Simulation summary

According to DFT-r2SCAN, CrPt2 [Immm] has a maximum on-site magnetic moment of 2.93 Bohr magnetons, a μ0M of 0.00 T, a magnitude of the spin polarisation P at the Fermi energy of 0.00 % and a magnetic energy difference ΔE = E_other − EFM (lowest-energy other order) of -314 meV per magnetic atom.

According to DFT-r2SCAN, Sc6Fe16Ga7Ge [Fm-3m] has a maximum on-site magnetic moment of 2.87 Bohr magnetons, a μ0M of 1.08 T, a magnitude of the spin polarisation P at the Fermi energy of 23 % and a magnetic energy difference ΔE = E_other − EFM (lowest-energy other order) of 5 meV per magnetic atom.

At the DFT-r2SCAN level, B20 CoGe [P213] (remark: the magnetic order is undecided) shows a maximum on-site magnetic moment of 0.50 Bohr magnetons, a μ0M of 0.00 T, a magnitude of the spin polarisation P at the Fermi energy of 0.00 % and a magnetic energy difference ΔE = E_other − EFM (lowest-energy other order) of -3 meV per magnetic atom.

At the DFT-r2SCAN level, Sr2TiMoO6 [Fm-3m] shows a maximum on-site magnetic moment of 0.78 Bohr magnetons, a μ0M of 0.00 T, a magnitude of the spin polarisation P at the Fermi energy of 0.00 % and a magnetic energy difference ΔE = E_other − EFM (lowest-energy other order) of -89 meV per magnetic atom.

At the DFT-r2SCAN level, V2SiO5 [Fddd] shows a maximum on-site magnetic moment of 1.43 Bohr magnetons, a μ0M of 0.00 T and a magnetic energy difference ΔE = E_other − EFM (lowest-energy other order) of -73 meV per magnetic atom.

According to DFT-r2SCAN, Ba2Ta5Nb10O32 [R3] has a maximum on-site magnetic moment of 0.09 Bohr magnetons, a μ0M of 0.01 T and a magnitude of the spin polarisation P at the Fermi energy of 15 %.

According to r2SCAN+D4, PtGa2V2Te7 [P3m1] has a maximum on-site magnetic moment of 2.44 Bohr magnetons, a μ0M of 0.00 T and a magnetic energy difference ΔE = E_other − EFM (lowest-energy other order) of -91 meV per magnetic atom.

At the r2SCAN+U level, FeV2O6 [C2/c] (remark: the magnetic order is undecided) shows a maximum on-site magnetic moment of 3.46 Bohr magnetons, a μ0M of 0.37 T and a magnetic energy difference ΔE = E_other − EFM (lowest-energy other order) of 0.0 meV per magnetic atom.